Computed values

Crystal & Symmetry & Theory & Effective paramagnetic moment μ_eff of the isolated f-electron ion at 300 K [μ_B] \\
\hline
Ca3EuO4 & P4/mmm, tetragonal & the free ion's multiplets & 7.9 \\
Pm2SeO6 & P21/c, monoclinic & the free ion's multiplets & 2.9 \\
Eu3InO & Pm-3m, cubic & the free ion's multiplets & 7.9 \\
Dy2MgSe4 spinel & - & the free ion's multiplets & 10.6 \\
Sm2MgPdO6 & P21/c & the free ion's multiplets & 1.6 \\